cuprous oxide (C2/m, no. 12) was studied in r2SCAN+U, where its calculated least direct gap equals 1.00 eV. In the lab, Cu2O (cuprite, Pn-3m) shows a band gap of 2.1 eV.
Within DFT-HSE06, lanthanum yttrium oxide (R-3, no. 148) is found to have a calculated least direct gap of 5.88 eV.
NaLiTe (Pnma, no. 62) was studied in DFT-HSE06, where its calculated least direct gap equals 3.23 eV.
Within DFT-HSE06, Be2TeSe (Pca21) is found to have a calculated least direct gap of 3.30 eV.